Computed values

| crystal | space group | case | method | remark | result |
|---|---|---|---|---|---|
| c-Si | - | N–Ge defect pair (N_i–Ge_Si), charge -1, C1 symmetry, local vibrational mode: the highest of 2, an asymmetric Si-N-Si stretch | PBEsol at r²SCAN's lattice | - | harmonic wavenumber (64-site cell, one k-point) 1117 cm-1 |
| a-SiO2 (4.1 OH/nm²) | - | band of the symmetric C-H stretch of CH3 bonded to Si (2 modes per cell) at the reacting site after the step O-H* + SiMe3Cl → O-SiMe2Cl* + CH4, lateral cell size 1.5 nm² | r²SCAN+rVV10 | such values missed their lab check in r2SCAN+rVV10; one small patch, and a learned potential made the glass; the product may have lower forms | harmonic wavenumber (intensity-weighted mean) 3023 cm-1; anharmonic wavenumber (Morse estimate) 2897 cm-1; harmonic wavenumber with D in place of H 2172 cm-1 |
| β-Si3N4(0001) with surface densities of 6.0 nm⁻² for NH2 and 6.0 nm⁻² for NH | - | loss peak (mostly the scissor of NH2 bonded to Si) in the infrared difference spectrum (after less before, reacting groups only, field normal to the surface, 20 cm-1 line width) of the step N-H* + Si(nPr)Cl3 → N-Si(nPr)Cl2* + HCl, lateral cell size 1.5 nm² | r²SCAN+rVV10 | such values missed their lab check in r2SCAN+rVV10; the product may have lower forms | harmonic wavenumber 1531 cm-1 |
| otherwise H-saturated Ge(110) surface | - | band of the Ge-H stretch of GeH bonded to three Ge (2 modes per cell) at the reacting site after the step GeH4(g) → GeH3* + H* (at two bonded surface atoms (bare Ge and bare Ge)), lateral cell size 1.4 nm² | PBEsol | the product may have lower forms | harmonic wavenumber (intensity-weighted mean) 1980 cm-1 |
| monoclinic HfO2 | - | H–C defect pair (H_i–C_O), charge +3, at a 3-fold site of O, C1 symmetry, local vibrational mode: the 5th highest of 5, an asymmetric O-C-O stretch | r2SCAN | its lab check passed, but had no case like this | harmonic wavenumber 888 cm-1; harmonic wavenumber (¹³C in place of ¹²C at the defect's C) 867 cm-1 |
| hydroxylated α-Al2O3(0001), with 15.3 bridging OH per nm² | - | band of the bend of OH bonded to two Al (the higher in wavenumber of 2 such; 21 modes per cell), 1.4 nm² cell | rev-vdW-DF2 | such values missed their lab check in r2SCAN+rVV10 | harmonic wavenumber (intensity-weighted mean) 911 cm-1 |
| otherwise hydrogen-terminated 4H-SiC(11-20) surface | - | band of the Si-H stretch of SiH bonded to three C (the higher in wavenumber of 2 such; 2 modes per cell) at the reacting site after the step SiH4(g) → SiH3* + H* (at two bonded surface atoms (bare Si and bare C)), lateral cell size 1.1 nm² | r²SCAN+rVV10 | the product may have lower forms | harmonic wavenumber (intensity-weighted mean) 2226 cm-1; anharmonic wavenumber (Morse estimate) 2150 cm-1; harmonic wavenumber with D in place of H 1599 cm-1 |
| uncovered (0001) face of ruthenium | - | band of the antisymmetric Ru-O stretch of O bonded to three Ru (4 modes per cell) at the reacting site after the step O2 → O* + O* (O2 dissociates at its O-O bond), lateral cell size 1.0 nm² | PBEsol | such values missed their lab check in r2SCAN+rVV10; the product may have lower forms | harmonic wavenumber (intensity-weighted mean) 426 cm-1 |
| otherwise H-terminated Si0.25Ge0.75(001)-(2×1) | - | band of the Si-Ge stretch of GeH3 bonded to Si (mixed with the motion of the slab's own bonds; 2 modes per cell) at the reacting site after the step Ge2H6(g) → GeH3* + GeH3* (at the two atoms of one dimer (bare Si and bare Si)), lateral cell size 2.5 nm² | rev-vdW-DF2 | the product may have lower forms | harmonic wavenumber (intensity-weighted mean) 398 cm-1 |
| bixbyite In2O3 | Ia-3 | H–vacancy defect pair (H_i–V_In), charge -2, C1 symmetry, local vibrational mode: the 2nd highest of 3, a bend or wag of H across its bond to O | r2SCAN | - | harmonic wavenumber 983 cm-1; harmonic wavenumber (D in place of the defect's H) 715 cm-1; harmonic wavenumber (¹⁸O in place of ¹⁶O at an O 0.99 Å from the defect's H) 981 cm-1 |